Computed values

| compound | symmetry | system | functional | remark | result |
|---|---|---|---|---|---|
| rhombohedral Ca<sub>2</sub>Mg<sub>4</sub>Zn | R-3m | (0001) slab, 22.2-Å-thick slab | PBEsol+D3(BJ) | - | D(E) averaged from about 0.2 eV below to about 0.2 eV above E<sub>F</sub> 0.604 states/eV per atom |
| ScGaAl | - | (001) film, about 8 Å thick (on the ordered crystal's own axes) | HSE | - | D(E) averaged from about 0.2 eV below to about 0.2 eV above E<sub>F</sub> 0.348 states/eV per atom |
| Pd4Ag | Immm | (010) surface, 7.8 Å film | N12 | - | D(E) averaged from about 0.2 eV below to about 0.2 eV above E<sub>F</sub> 1.732 states/eV per atom |
| monoclinic Ag<sub>8</sub>Al<sub>3</sub> | C2/m | (001) slab, 10.1-Å-thick slab | r²SCAN | - | D(E) averaged from about 0.2 eV below to about 0.2 eV above E<sub>F</sub> 0.285 states/eV per atom |
| Ca2Pt2Cd | Immm | - | r²SCAN+SOC | - | D(E) averaged from about 0.2 eV below to about 0.2 eV above E<sub>F</sub> 0.394 states/eV per atom |
| hexagonal InSn<sub>3</sub> | P-6m2 | - | r²SCAN | - | D(E) averaged from about 0.2 eV below to about 0.2 eV above E<sub>F</sub> 0.449 states/eV per atom; mean Fermi speed 11.46 10⁵ m/s |
| Pd2Cu3Ga8 | Cmmm | (010) surface, 18.4 Å film | r²SCAN+SOC | doubtful | D(E) averaged from about 0.2 eV below to about 0.2 eV above E<sub>F</sub> 0.272 states/eV per atom |
| hexagonal LaRuIn | P-62m | (10-10) slab, 6.4-Å-thick slab | r²SCAN | - | D(E) averaged from about 0.2 eV below to about 0.2 eV above E<sub>F</sub> 0.418 states/eV per atom |